Simulation summary

Calculations on Co4RhTi (space group F-43m, cubic) with r2SCAN meta-GGA (remark: doubtful) yield a formation energy from the elements of -0.25 eV/atom.
Calculations on InZnAu4Ca (space group I-4m2, tetragonal) with r2SCAN meta-GGA yield a formation energy from the elements of -0.49 eV/atom.
Calculations on GaB3N3P (space group R3m) with PET-OMat-S (machine-learned potential) yield a formation energy from the elements of -0.45 eV/atom.
Calculations on GaAg3La2 (space group Cm, monoclinic) with HSE06 hybrid DFT yield a formation energy from the elements of -0.41 eV/atom.